Relaxed structures from a DFT study of these cases:
- a Ga vacancy with added H near the interface of Al2O3 on GaN(0001)
- a Ga vacancy near the interface of Al2O3 on GaN(0001)

They can include metastable forms and reference structures, such as a clean host or a free molecule. Learned potentials proposed many of the starting structures, and made any amorphous part.

A periodic cell (Al52Ga74H5N75O79, charge +3, net moment 1 μB), relaxed in HSE06:
285
Lattice="11.4785 0 0 -0.4415 11.47 0 -0.3313 -0.3754 23.6772" pbc="T T T"
N 8.766 2.458 0.112
N 2.542 4.008 0.1
N 7.885 5.496 0.053
N 0.819 10.092 0.053
N 6.56 0.179 0.249
N 0.358 1.7 0.206
N 10.975 4.792 0.159
N 4.77 6.265 0.181
N 6.988 8.556 0.171
N 3.934 9.366 0.224
N 1.705 7.071 0.279
N 10.07 7.837 0.29
N 9.181 10.903 0.266
Ga 5.182 1.488 0.693
Ga 2.177 2.199 0.72
Ga 7.377 3.74 0.679
Ga 8.322 0.736 0.849
Ga 10.493 3.013 0.787
Ga 4.329 4.476 0.763
Ga 1.247 5.255 0.822
Ga 9.595 6.019 0.817
Ga 6.576 6.755 0.781
Ga 3.504 7.577 0.838
Ga 0.36 8.368 0.848
Ga 5.697 9.838 0.845
Ga 2.568 10.632 0.758
Ga 10.988 11.35 0.794
Ga 8.713 9.097 0.88
N 5.197 1.474 2.683
N 2.123 2.231 2.693
N 10.509 3.002 2.74
N 7.406 3.758 2.684
N 4.319 4.519 2.728
N 6.542 6.814 2.744
N 2.555 10.654 2.724
N 10.965 11.41 2.743
N 8.298 0.724 2.781
N 1.24 5.294 2.764
N 9.623 6.052 2.776
N 3.453 7.591 2.778
N 0.365 8.364 2.793
N 8.737 9.124 2.818
N 5.66 9.887 2.782
Ga 5.651 3.248 3.34
Ga 6.52 0.218 3.373
Ga 3.443 0.969 3.351
Ga 0.363 1.731 3.364
Ga 8.732 2.516 3.374
Ga 2.561 4.007 3.367
Ga 10.953 4.781 3.385
Ga 7.848 5.529 3.361
Ga 4.777 6.302 3.367
Ga 1.689 7.075 3.396
Ga 10.07 7.841 3.399
Ga 6.963 8.597 3.399
Ga 3.88 9.39 3.378
Ga 0.807 10.156 3.397
Ga 9.19 10.927 3.385
N 6.517 0.231 5.335
N 3.425 0.989 5.321
N 0.346 1.747 5.335
N 8.733 2.523 5.343
N 5.644 3.277 5.31
N 2.541 4.037 5.334
N 10.944 4.799 5.35
N 7.849 5.568 5.327
N 4.77 6.339 5.331
N 3.861 9.411 5.342
N 9.183 10.952 5.343
N 1.675 7.091 5.357
N 10.069 7.873 5.389
N 6.953 8.636 5.354
N 0.788 10.179 5.355
Ga 5.186 1.502 5.946
Ga 4.314 4.552 5.927
Ga 9.61 6.061 5.939
Ga 0.387 8.396 5.947
Ga 8.713 9.18 5.921
Ga 11.382 -0.023 5.986
Ga 8.281 0.739 5.964
Ga 2.105 2.258 5.972
Ga 10.502 3.017 5.972
Ga 7.401 3.793 5.955
Ga 1.223 5.309 5.983
Ga 6.535 6.846 5.96
Ga 3.447 7.618 5.95
Ga 5.625 9.923 5.96
Ga 2.548 10.69 5.98
N 8.272 0.737 7.94
N 5.161 1.521 7.904
N 2.084 2.277 7.946
N 10.495 3.034 7.946
N 7.403 3.824 7.921
N 4.3 4.583 7.881
N 9.614 6.115 7.934
N 6.551 6.883 7.929
N 3.432 7.64 7.911
N 8.719 9.21 7.899
N 5.608 9.944 7.928
N -0.105 -0.016 7.972
N 1.195 5.335 7.97
N 0.391 8.429 7.954
N 2.519 10.705 7.961
Ga 10.069 7.935 8.241
Ga 6.482 0.269 8.549
Ga 8.714 2.527 8.527
Ga 5.615 3.305 8.495
Ga 2.556 4.06 8.54
Ga 4.768 6.362 8.49
Ga 6.957 8.692 8.516
Ga 3.843 9.425 8.546
Ga 3.411 1.018 8.582
Ga 0.333 1.762 8.603
Ga 10.895 4.819 8.585
Ga 7.855 5.6 8.573
Ga 1.689 7.118 8.55
Ga 0.774 10.213 8.606
Ga 9.171 10.969 8.596
N 9.994 8.195 10.343
N 5.583 3.319 10.43
N 4.794 6.384 10.422
N 6.429 0.311 10.511
N 8.692 2.529 10.475
N 2.569 4.079 10.507
N 1.78 7.05 10.53
N 6.943 8.756 10.474
N 3.783 9.448 10.519
N 3.363 1.021 10.555
N 0.326 1.743 10.603
N 10.852 4.745 10.579
N 7.839 5.589 10.564
O 0.78 10.378 10.613
N 9.2 11.005 10.599
H 1.123 7.724 10.913
Ga 7.321 3.763 11.046
Ga 1.185 5.288 11.049
N 10.51 7.364 10.972
Ga 10.434 2.946 11.137
Ga 4.346 4.628 11.078
Ga 6.515 6.923 11.061
Ga 3.523 7.64 11.13
Ga 5.563 9.998 11.074
Ga 8.194 0.792 11.16
Ga 5.102 1.599 11.175
Ga 2.093 2.331 11.182
Ga 2.542 10.735 11.22
Ga 8.56 9.364 11.275
Ga -0.132 0.036 11.365
Ga 9.474 5.686 11.555
H 8.216 0.654 12.696
O 6.592 7.377 12.825
O 7.249 3.394 12.868
O 4.696 4.763 12.938
O 0.978 5.132 12.861
O 3.892 7.522 12.927
O 9.11 8.849 12.949
O 5.377 9.991 12.92
O 4.735 1.939 12.964
O 1.762 2.589 13.002
O 10.301 3.028 13.075
O 2.559 10.87 13.171
O 8.952 6.012 13.286
O -0.013 0.029 13.437
O 0.232 7.885 13.63
Al 8.112 7.588 13.71
Al 5.547 3.304 13.764
Al 0.398 3.689 13.795
Al 8.617 2.879 13.907
Al 4.005 6.065 13.944
Al 5.327 8.323 13.854
Al 4.209 10.8 13.978
Al 0.821 6.373 14.107
Al 1.158 11.143 14.28
Al 10.499 8.882 14.38
Al 2.76 2.506 14.463
O 8.597 1.238 14.691
O 2.45 6.119 14.814
Al 10.174 0.376 14.868
O -0.368 5.175 14.876
O 6.975 8.506 14.881
O 4.11 3.542 15.047
O 4.3 9.383 15.027
O 5.229 0.546 15.124
Al 9.27 5.649 15.082
O 5.107 6.808 15.062
O 6.648 2.877 15.191
O 8.946 3.912 15.242
O 9.519 7.538 15.221
O 9.409 10.156 15.191
O 2.25 0.972 15.33
O 1.316 3.261 15.321
O 0.606 9.866 15.346
Al 6.946 1.08 15.537
O 7.495 5.815 15.786
Al 7.952 9.533 15.962
O 10.84 1.307 16.236
Al 6.489 7.228 16.187
Al 7.451 4.058 16.369
O 7.039 10.934 16.374
Al 1.019 1.966 16.602
Al 2.426 6.456 16.557
Al -0.149 4.959 16.659
Al 4.069 9.112 16.724
Al 4.666 0.846 16.802
Al 4.348 3.925 16.777
O 2.537 8.216 16.793
O 0.757 6.372 16.913
Al 0.977 9.166 16.938
O 9.719 5.724 17.048
Al 9.579 7.522 17.217
O 7.936 8.223 17.155
O 6.295 1.407 17.255
O 3.834 2.315 17.357
O 5.944 4.38 17.43
O 3.263 5.184 17.444
O 5.296 7.969 17.374
O 10.782 8.839 17.425
O -0.003 3.4 17.469
O 4.022 10.714 17.529
Al 9.901 2.269 17.673
O 8.622 3.545 17.733
Al 7.305 0.219 17.979
O 8.861 0.896 18.241
O 1.595 1.374 18.205
O 1.603 9.833 18.499
Al 9.089 5.02 18.698
Al 3.32 2.296 19.097
O 9.772 7.279 19.057
Al 5.092 7.634 19.11
Al 10.319 9.229 19.161
O 6.015 10.78 19.234
Al 1.586 -0.068 19.265
Al 5.905 4.586 19.266
O -0.568 10.95 19.311
O 10.608 2.098 19.369
Al 0.323 3.394 19.424
O 2.134 3.663 19.355
O 10.764 4.908 19.403
Al 2.947 5.293 19.41
O 4.674 5.968 19.444
O 3.785 8.795 19.434
O 8.729 10.064 19.375
Al 4.184 10.62 19.449
O 1.713 6.626 19.46
Al 9.92 0.435 19.607
O 3.478 0.558 19.638
O 4.812 3.239 19.719
O 7.589 5.086 19.68
Al 1.984 8.424 19.693
Al -0.163 6.631 19.821
Al 7.168 9.629 19.886
O 6.524 8.055 19.956
O 0.184 8.477 20.125
O 1.631 -0.307 21.156
O 9.299 0.618 21.32
O 6.764 2.099 21.334
O 0.534 3.568 21.326
O 3.066 5.104 21.321
O 4.045 10.596 21.365
O 3.393 2.262 21.537
O 5.841 4.767 21.517
O 10.8 6.274 21.55
O 2.092 8.636 21.505
Al 5.265 2.928 21.594
O 9.006 3.838 21.587
O 7.275 9.725 21.647
Al 3.204 0.43 21.712
Al 7.641 5.106 21.677
O 8.046 6.89 21.727
O 10.059 9.247 21.739
O 4.858 7.622 21.757
Al 0.514 9.566 21.785
Al 8.372 2.121 21.904
Al 2.241 3.624 21.896
Al 6.661 8.044 21.916
Al 10.636 4.498 21.967
Al 4.5 5.878 21.998
Al 9.656 7.506 22.135
Al 3.706 8.984 22.057
Al 8.794 10.474 22.118
H 6.256 -0.233 22.907
H 0.012 1.317 22.864
H 1.374 6.726 22.938
N 3.118 0.516 23.673
N 5.276 2.868 23.654

A periodic cell (Al52Ga74H5N75O79, charge +3, net moment 1 μB), relaxed in HSE06:
285
Lattice="11.4785 0 0 -0.4415 11.47 0 -0.3313 -0.3754 23.6772" pbc="T T T"
N 7.869 5.5 0.044
N 0.803 10.095 0.044
N 8.75 2.461 0.103
N 2.526 4.011 0.091
N 6.544 0.182 0.24
N 0.342 1.703 0.197
N 10.959 4.795 0.15
N 4.754 6.268 0.172
N 6.972 8.559 0.162
N 3.918 9.369 0.215
N 1.689 7.075 0.27
N 10.053 7.84 0.282
N 9.165 10.906 0.258
Ga 5.166 1.491 0.684
Ga 2.161 2.202 0.711
Ga 7.361 3.743 0.67
Ga 2.552 10.635 0.749
Ga 8.306 0.739 0.841
Ga 10.476 3.017 0.779
Ga 4.313 4.479 0.754
Ga 1.231 5.259 0.813
Ga 9.579 6.022 0.808
Ga 6.56 6.758 0.772
Ga 3.488 7.58 0.829
Ga 0.344 8.371 0.839
Ga 5.681 9.841 0.836
Ga 10.972 11.353 0.785
Ga 8.697 9.1 0.871
N 5.181 1.477 2.674
N 2.107 2.235 2.684
N 10.493 3.005 2.731
N 7.39 3.761 2.675
N 4.303 4.522 2.719
N 6.526 6.817 2.735
N 2.538 10.658 2.716
N 10.949 11.413 2.734
N 8.282 0.728 2.772
N 1.224 5.297 2.755
N 9.607 6.056 2.767
N 3.437 7.594 2.769
N 0.349 8.367 2.784
N 8.721 9.127 2.809
N 5.644 9.89 2.773
Ga 3.427 0.972 3.342
Ga 5.635 3.251 3.331
Ga 6.504 0.221 3.364
Ga 0.347 1.734 3.355
Ga 8.716 2.519 3.365
Ga 2.545 4.01 3.358
Ga 10.937 4.784 3.377
Ga 7.832 5.532 3.352
Ga 4.761 6.305 3.358
Ga 1.673 7.078 3.387
Ga 10.054 7.844 3.39
Ga 6.947 8.6 3.39
Ga 3.864 9.393 3.369
Ga 0.791 10.159 3.388
Ga 9.175 10.93 3.376
N 6.501 0.234 5.326
N 3.409 0.992 5.312
N 0.33 1.75 5.326
N 8.717 2.526 5.334
N 5.628 3.28 5.301
N 2.525 4.04 5.325
N 10.928 4.802 5.341
N 7.833 5.572 5.318
N 4.754 6.342 5.322
N 1.659 7.094 5.348
N 6.937 8.639 5.345
N 3.845 9.414 5.333
N 0.772 10.182 5.346
N 9.167 10.955 5.334
N 10.053 7.876 5.38
Ga 5.17 1.506 5.937
Ga 7.385 3.796 5.946
Ga 4.298 4.555 5.919
Ga 9.594 6.064 5.93
Ga 3.431 7.621 5.941
Ga 0.371 8.399 5.938
Ga 8.697 9.183 5.912
Ga 11.366 -0.02 5.977
Ga 8.265 0.743 5.955
Ga 2.089 2.261 5.963
Ga 10.486 3.02 5.963
Ga 1.207 5.313 5.974
Ga 6.519 6.849 5.951
Ga 5.609 9.926 5.951
Ga 2.532 10.693 5.971
N 8.256 0.74 7.931
N 5.145 1.524 7.895
N 2.068 2.28 7.938
N 10.479 3.037 7.938
N 7.387 3.827 7.912
N 4.284 4.586 7.872
N 9.598 6.119 7.925
N 6.535 6.886 7.92
N 3.416 7.643 7.902
N 0.375 8.432 7.945
N 8.703 9.213 7.89
N 5.592 9.947 7.919
N 11.357 -0.013 7.963
N 1.179 5.338 7.961
N 2.504 10.708 7.952
Ga 10.053 7.938 8.232
Ga 6.466 0.272 8.54
Ga 8.698 2.531 8.518
Ga 5.599 3.309 8.486
Ga 2.54 4.063 8.531
Ga 4.752 6.365 8.482
Ga 1.673 7.121 8.541
Ga 6.941 8.695 8.507
Ga 3.827 9.428 8.537
Ga 3.395 1.021 8.574
Ga 0.317 1.765 8.594
Ga 10.879 4.822 8.575
Ga 7.839 5.604 8.564
Ga 0.758 10.217 8.597
Ga 9.155 10.972 8.587
N 9.978 8.198 10.334
N 5.567 3.322 10.421
N 4.777 6.387 10.414
N 6.413 0.314 10.502
N 3.347 1.025 10.546
N 8.676 2.532 10.466
N 2.553 4.082 10.498
N 1.764 7.053 10.522
N 6.927 8.759 10.465
N 3.767 9.451 10.51
N 0.31 1.746 10.594
N 10.836 4.748 10.57
N 7.823 5.593 10.555
O 0.764 10.381 10.604
N 9.184 11.008 10.59
H 1.107 7.727 10.904
Ga 7.305 3.766 11.037
Ga 1.169 5.291 11.04
N 10.495 7.368 10.963
Ga 10.418 2.949 11.128
Ga 4.33 4.632 11.069
Ga 6.499 6.926 11.053
Ga 3.507 7.644 11.121
Ga 5.547 10.001 11.065
Ga 8.178 0.795 11.151
Ga 5.087 1.602 11.166
Ga 2.077 2.334 11.174
Ga 2.526 10.738 11.211
Ga 8.544 9.367 11.265
Ga -0.149 0.04 11.356
Ga 9.457 5.689 11.546
H 8.2 0.656 12.687
O 6.576 7.38 12.816
O 7.233 3.397 12.859
O 4.68 4.766 12.929
O 0.962 5.135 12.852
O 3.876 7.525 12.918
O 9.094 8.852 12.94
O 5.361 9.995 12.911
O 4.72 1.942 12.956
O 1.746 2.592 12.993
O 10.286 3.031 13.066
O 2.543 10.874 13.162
O 8.935 6.015 13.277
O -0.029 0.032 13.428
O 0.217 7.888 13.621
Al 8.096 7.591 13.701
Al 5.531 3.307 13.755
Al 0.382 3.692 13.786
Al 5.31 8.326 13.845
Al 8.601 2.882 13.898
Al 3.989 6.068 13.935
Al 4.193 10.804 13.969
Al 0.804 6.376 14.098
Al 1.142 11.147 14.271
Al 10.483 8.885 14.371
Al 2.744 2.509 14.454
O 8.581 1.242 14.682
O 2.434 6.122 14.805
Al 10.158 0.379 14.859
O -0.384 5.178 14.867
O 6.959 8.509 14.872
O 4.093 3.544 15.038
O 4.284 9.386 15.018
O 5.213 0.549 15.115
Al 9.254 5.653 15.073
O 5.091 6.811 15.053
O 6.631 2.88 15.182
O 8.93 3.915 15.233
O 9.503 7.541 15.212
O 9.393 10.159 15.182
O 2.233 0.975 15.321
O 1.299 3.265 15.312
O 0.59 9.869 15.337
Al 6.929 1.083 15.529
O 7.479 5.818 15.777
Al 7.935 9.536 15.952
O 10.824 1.31 16.227
Al 6.473 7.231 16.178
Al 7.435 4.062 16.36
O 7.023 10.937 16.365
Al 2.41 6.459 16.548
Al 1.003 1.969 16.593
Al -0.164 4.962 16.65
Al 4.053 9.115 16.715
Al 4.65 0.849 16.793
Al 4.332 3.928 16.768
O 2.521 8.219 16.784
O 0.741 6.375 16.904
Al 0.961 9.169 16.929
O 9.703 5.727 17.039
O 7.92 8.227 17.146
O 6.279 1.41 17.247
Al 9.563 7.525 17.208
O 3.818 2.318 17.348
O 5.927 4.384 17.421
O 3.247 5.187 17.435
O 5.28 7.972 17.366
O 10.766 8.842 17.416
O -0.019 3.403 17.46
O 4.006 10.717 17.521
Al 9.885 2.272 17.664
O 8.606 3.548 17.725
Al 7.289 0.222 17.971
O 8.844 0.9 18.232
O 1.579 1.377 18.196
O 1.586 9.836 18.49
Al 9.073 5.023 18.689
O 9.756 7.282 19.048
Al 3.304 2.299 19.089
Al 5.076 7.638 19.102
Al 10.303 9.232 19.152
O 5.999 10.784 19.226
Al 1.57 -0.065 19.257
O 2.118 3.667 19.346
Al 5.889 4.589 19.257
O -0.584 10.953 19.302
O 10.592 2.101 19.36
Al 0.307 3.398 19.416
O 10.748 4.911 19.394
Al 2.931 5.297 19.401
O 4.658 5.971 19.435
O 3.769 8.798 19.425
O 8.713 10.067 19.366
Al 4.168 10.623 19.44
O 1.697 6.629 19.451
Al 9.903 0.439 19.598
O 3.462 0.561 19.629
O 4.796 3.242 19.71
O 7.573 5.089 19.671
Al 1.968 8.427 19.684
Al -0.18 6.634 19.812
O 6.508 8.058 19.947
Al 7.152 9.632 19.878
O 0.168 8.48 20.116
O 1.615 -0.304 21.147
O 9.283 0.621 21.311
O 6.748 2.103 21.326
O 0.518 3.572 21.317
O 3.05 5.108 21.312
O 4.029 10.599 21.356
O 3.376 2.265 21.528
O 5.825 4.77 21.508
O 10.784 6.277 21.541
O 2.076 8.639 21.496
Al 5.249 2.931 21.585
O 8.99 3.841 21.579
O 7.259 9.728 21.638
Al 3.188 0.433 21.703
Al 7.625 5.109 21.668
O 8.03 6.893 21.718
O 4.842 7.625 21.748
O 10.043 9.25 21.73
Al 0.498 9.57 21.777
Al 8.356 2.124 21.895
Al 2.224 3.627 21.887
Al 6.645 8.047 21.907
Al 10.62 4.501 21.958
Al 4.484 5.881 21.989
Al 3.69 8.987 22.048
Al 9.64 7.509 22.126
Al 8.778 10.477 22.109
H 6.24 -0.23 22.898
H -0.004 1.32 22.855
H 1.358 6.729 22.929
N 5.26 2.871 23.645
N 3.102 0.519 23.664

A periodic cell (Al52Ga74H5N75O79, charge +2, net moment 2 μB), relaxed in HSE06:
285
Lattice="11.4785 0 0 -0.4415 11.47 0 -0.3313 -0.3754 23.6772" pbc="T T T"
N 3.452 0.886 -0.002
N 7.887 5.492 0.048
N 8.767 2.452 0.109
N 2.543 4.004 0.101
N 0.821 10.09 0.051
N 6.562 0.175 0.248
N 0.36 1.695 0.204
N 10.978 4.787 0.15
N 4.774 6.261 0.178
N 6.991 8.552 0.167
N 3.937 9.363 0.222
N 1.708 7.068 0.273
N 10.073 7.834 0.284
N 9.183 10.9 0.262
Ga 5.183 1.484 0.696
Ga 2.179 2.194 0.722
Ga 7.38 3.736 0.679
Ga 10.495 3.01 0.784
Ga 4.331 4.472 0.763
Ga 1.248 5.252 0.82
Ga 9.598 6.015 0.812
Ga 6.578 6.751 0.781
Ga 3.506 7.572 0.836
Ga 0.362 8.364 0.845
Ga 5.7 9.833 0.846
Ga 2.57 10.627 0.761
Ga 10.989 11.345 0.796
Ga 8.324 0.731 0.85
Ga 8.717 9.093 0.877
N 5.197 1.47 2.683
N 2.124 2.227 2.692
N 10.509 2.998 2.735
N 7.406 3.755 2.68
N 4.319 4.516 2.725
N 6.542 6.812 2.74
N 2.553 10.65 2.725
N 10.965 11.405 2.742
N 8.298 0.72 2.779
N 1.24 5.292 2.76
N 9.622 6.048 2.765
N 3.451 7.588 2.775
N 0.365 8.361 2.784
N 8.736 9.121 2.81
N 5.661 9.883 2.781
Ga 5.651 3.245 3.341
Ga 6.52 0.214 3.377
Ga 3.442 0.964 3.356
Ga 0.362 1.726 3.365
Ga 8.732 2.511 3.374
Ga 2.56 4.005 3.367
Ga 10.95 4.779 3.386
Ga 7.85 5.527 3.363
Ga 4.777 6.3 3.368
Ga 1.685 7.075 3.4
Ga 10.069 7.837 3.397
Ga 6.966 8.596 3.404
Ga 3.88 9.387 3.381
Ga 0.805 10.149 3.404
Ga 9.19 10.92 3.391
N 6.515 0.229 5.334
N 3.422 0.984 5.323
N 0.345 1.742 5.331
N 8.731 2.519 5.337
N 5.641 3.274 5.307
N 2.54 4.034 5.329
N 10.94 4.797 5.343
N 7.848 5.567 5.322
N 4.765 6.339 5.327
N 3.859 9.41 5.341
N 9.181 10.946 5.344
N 1.666 7.093 5.355
N 10.063 7.868 5.365
N 6.955 8.636 5.353
N 0.783 10.17 5.358
Ga 4.313 4.551 5.928
Ga 8.724 9.167 5.944
Ga 11.38 -0.029 5.992
Ga 8.28 0.734 5.969
Ga 5.184 1.5 5.952
Ga 2.102 2.256 5.974
Ga 10.5 3.014 5.97
Ga 7.401 3.792 5.955
Ga 1.22 5.309 5.98
Ga 9.61 6.069 5.951
Ga 6.534 6.845 5.96
Ga 3.438 7.618 5.95
Ga 0.361 8.388 5.973
Ga 5.625 9.92 5.965
Ga 2.541 10.684 5.988
N 8.265 0.738 7.94
N 5.156 1.522 7.907
N 2.081 2.277 7.945
N 10.492 3.022 7.935
N 7.398 3.821 7.913
N 4.299 4.583 7.878
N 9.611 6.101 7.92
N 6.544 6.884 7.922
N 3.424 7.643 7.906
N 8.72 9.208 7.898
N 5.602 9.947 7.929
N -0.107 -0.019 7.973
N 1.195 5.333 7.956
N 0.363 8.419 7.956
N 2.51 10.702 7.966
Ga 10.041 7.912 8.407
Ga 8.71 2.529 8.528
Ga 5.616 3.308 8.501
Ga 2.552 4.065 8.538
Ga 4.76 6.367 8.486
Ga 1.673 7.123 8.544
Ga 6.959 8.695 8.516
Ga 6.478 0.27 8.559
Ga 3.406 1.017 8.587
Ga 0.33 1.758 8.604
Ga 10.892 4.811 8.575
Ga 7.855 5.601 8.567
Ga 3.838 9.425 8.553
Ga 0.76 10.195 8.615
Ga 9.166 10.966 8.599
N 9.964 8.178 10.326
N 5.591 3.331 10.435
N 4.777 6.397 10.415
N 6.422 0.319 10.523
N 8.687 2.54 10.472
N 2.57 4.091 10.501
N 10.866 4.726 10.549
N 7.834 5.599 10.547
N 1.764 7.061 10.514
N 6.944 8.766 10.469
N 3.785 9.456 10.525
N 3.365 1.037 10.558
N 0.327 1.747 10.602
O 0.79 10.397 10.612
N 9.186 11.034 10.603
H 1.054 7.692 10.889
Ga 1.174 5.302 11.031
Ga 6.511 6.933 11.03
Ga 10.431 2.959 11.125
Ga 7.335 3.789 11.053
Ga 4.345 4.64 11.071
Ga 3.498 7.648 11.13
Ga 5.576 9.995 11.079
Ga 8.194 0.799 11.164
Ga 5.101 1.616 11.185
Ga 2.087 2.347 11.174
N 10.524 7.41 11.152
Ga 8.645 9.31 11.185
Ga 2.546 10.748 11.221
Ga -0.135 0.038 11.352
Ga 9.518 5.796 11.473
H 8.204 0.725 12.703
O 6.53 7.357 12.807
O 7.251 3.4 12.876
O 4.691 4.774 12.93
O 0.965 5.194 12.853
O 3.846 7.513 12.936
O 9.05 8.841 12.95
O 5.364 9.977 12.925
O 4.714 1.98 12.973
O 1.759 2.652 12.99
O 10.312 3.034 13.068
O 2.569 10.9 13.17
O 8.916 6 13.256
O 0.003 0.042 13.451
Al 8.049 7.551 13.668
Al 5.559 3.328 13.76
Al 0.39 3.734 13.774
O 0.283 7.984 13.796
Al 5.293 8.31 13.848
Al 8.639 2.871 13.887
Al 3.982 6.053 13.952
Al 4.203 10.787 13.981
Al 0.819 6.416 14.119
Al 10.36 8.836 14.294
Al 1.189 11.202 14.299
Al 2.767 2.582 14.443
O 8.619 1.237 14.703
O 2.433 6.117 14.839
Al 10.204 0.365 14.869
O -0.387 5.211 14.858
O 6.956 8.486 14.871
O 4.114 3.607 15.049
Al 9.244 5.646 15.042
O 4.28 9.37 15.03
O 5.245 0.534 15.113
O 5.088 6.8 15.066
O 6.636 2.87 15.2
O 8.95 3.904 15.233
O 9.472 7.518 15.208
O 9.425 10.14 15.19
O 2.29 1.067 15.314
O 1.295 3.317 15.316
Al 6.958 1.074 15.528
O 0.752 10.053 15.486
O 7.476 5.796 15.774
Al 7.951 9.509 15.942
O 10.86 1.303 16.238
Al 6.479 7.215 16.178
Al 7.458 4.045 16.365
O 7.051 10.918 16.36
Al 1.041 1.975 16.582
Al -0.161 4.93 16.628
Al 2.408 6.438 16.585
Al 4.055 9.098 16.725
Al 4.67 0.841 16.784
Al 4.367 3.936 16.782
O 2.532 8.192 16.841
O 9.708 5.709 17.046
O 0.755 6.307 16.974
Al 1.004 9.212 16.963
O 6.303 1.388 17.249
Al 9.59 7.509 17.206
O 7.941 8.215 17.151
O 3.856 2.32 17.346
O 5.96 4.378 17.444
O 5.298 7.964 17.374
O 10.807 8.819 17.418
O -0.006 3.388 17.473
O 3.281 5.182 17.465
O 4.021 10.71 17.525
Al 9.914 2.249 17.666
O 8.629 3.522 17.729
Al 7.314 0.199 17.965
O 8.869 0.878 18.235
O 1.617 1.378 18.199
O 1.628 9.836 18.541
Al 9.093 5.001 18.688
Al 3.318 2.29 19.075
O 9.781 7.278 19.052
Al 5.099 7.628 19.108
Al 10.332 9.214 19.147
O 6.022 10.766 19.225
Al 1.594 -0.061 19.271
Al 5.911 4.579 19.275
O -0.559 10.942 19.3
O 10.617 2.081 19.368
Al 0.325 3.387 19.418
O 2.136 3.657 19.357
O 10.755 4.892 19.42
Al 2.955 5.285 19.414
O 3.799 8.788 19.447
O 8.741 10.052 19.378
Al 4.184 10.615 19.442
O 4.683 5.965 19.459
O 1.725 6.618 19.482
Al 9.925 0.421 19.602
O 3.487 0.562 19.643
O 4.808 3.236 19.72
O 7.599 5.074 19.681
Al 1.994 8.416 19.701
Al -0.157 6.62 19.81
Al 7.177 9.617 19.88
O 6.533 8.043 19.954
O 0.189 8.469 20.129
O 1.63 -0.299 21.162
O 9.301 0.611 21.316
O 6.763 2.092 21.334
O 0.539 3.557 21.326
O 3.074 5.094 21.325
O 4.05 10.596 21.365
O 5.848 4.759 21.515
O 10.807 6.269 21.546
O 2.097 8.64 21.51
O 3.401 2.258 21.552
Al 5.263 2.92 21.594
O 9.009 3.828 21.588
O 7.278 9.719 21.641
Al 3.209 0.429 21.714
Al 7.648 5.099 21.675
O 8.052 6.884 21.724
O 10.064 9.245 21.741
O 4.864 7.619 21.759
Al 0.516 9.567 21.783
Al 8.373 2.113 21.902
Al 2.244 3.615 21.897
Al 6.667 8.038 21.914
Al 10.64 4.493 21.955
Al 4.507 5.873 21.994
Al 9.664 7.502 22.128
Al 3.714 8.983 22.055
Al 8.797 10.468 22.115
H 6.256 -0.236 22.906
H 0.017 1.311 22.862
H 1.376 6.721 22.932
N 5.279 2.864 23.655
